First-principles data

amorphous phase of InGaZnO$_4$ (270 K/ps quench), 12 O atoms (those within 4 Å of the defect) at an O vacancy holding one H (charge -1; as H on metal; the missing O was bonded to 2 In and 2 Zn; nearest metals Zn at 1.8 Å, In at 2.1 Å, Zn at 2.1 Å, In at 2.4 Å and Ga at 3.3 Å) by DFT (r2SCAN) (remark: not checked against measurements; a learned potential made the glass; it may ionize in a larger cell; metals trap two of the electrons, and in HSE06 such forms are almost never as stable as charge +1; without the cell's charged background, about 0.2 eV higher per unit of positive charge) => site-averaged initial-state O 1s CLBE shift relative to the same sites without the defect -0.02 eV